Computed values

the fluorine-on-oxygen substitutional defect in InGaZnO4 (amorphous, low density, 5.53 g/cm³) (parent site O, CN = 4: Ga (1.90 Å), In (2.25, 2.25, 2.32 Å)) was studied in HSE06 (remark: a learned potential made the glass; not checked against measurements; one site in one model), where its V_O filling energy per ½F2 (charge 0 vacant, +1 occupied, ε_F at the CBM, negative if energy is released) equals -3.19 eV and its V_O filling energy per ½F2 (charge +2 vacant, +1 occupied, ε_F at the CBM, negative if energy is released) equals -3.93 eV.

aniline adsorbed on amorphous SiO2 with 2.1 OSiMe3 and 2.1 OH per nm² (coverage 0.69 per nm², intact) was studied in r2SCAN+rVV10 (remark: distant slab atoms move, so it may depend on the cell's size; one small patch, and a learned potential made the glass; the surface is metastable, as it has a lower form), where its surface deformation energy equals 0.27 eV, its distortion energy of the adsorbate, E_dist,ads equals 0.04 eV, its adsorbate-surface interaction energy E_int at the adsorbed geometry equals -1.13 eV and its nonlocal dispersion contribution to the adsorption energy equals -0.43 eV.